Calculated properties

## CaInNSr (No. 63)
PBEsol results
lowest q = 0 optical phonon frequency ν$_{opt}$ (minus sign if imaginary): 46.63 cm⁻¹